Computed values

crystal	space group	case	theory	computed bandgap energy [eV]
tetragonal TaPb₂O₄	I4/mmm, no. 139	using the Ba₂TaO₄ cell parameters	HSE06 hybrid DFT	0.00
tetragonal KIF	I4/mmm, no. 139	-	HSE06 hybrid DFT	2.22